Simulation summary

According to r2SCAN+rVV10, the etch step (*O)3Si(OH) + HF(g) → (*O)2SiF(OH) + *OH (HF breaking the Si-O back bond, with a neighbouring group of the surface as the proton's relay) on amorphous SiO₂ (4.1 OH/nm²) (initial first coordination shell of one Si: four O neighbors at 1.59, 1.61, 1.64, 1.65 Å, in-plane cell area 1.45 nm²) (remark: this method missed its lab check on barriers; one patch of a glass that a learned potential made; one site of one small amorphous model; the surface is metastable, as it has a lower form) has an activation energy from the adsorbed state of 0.98 eV, a relative energy of the transition state, with the separated reactants as zero of 0.20 eV and an activation energy of the reverse reaction of 1.52 eV.
According to RPBE//r2SCAN+rVV10, the etch step (*Si)GeCl3 + HCl(g) → *SiH + GeCl4(g) (HCl breaking the last Ge-Si back bond) on H/Si(111) at a coverage of one H on every top-layer Si atom (1.15 nm² supercell) (remark: r2SCAN+rVV10 missed its lab check on barriers) has an activation energy from the adsorbed state of 2.49 eV, a transition-state energy minus the sum of the isolated reactant energies of 2.53 eV, a backward barrier from the surface-bound products of 2.68 eV and a maximum energy increase from any state to any later state along the reaction path, counting desorption of 2.53 eV.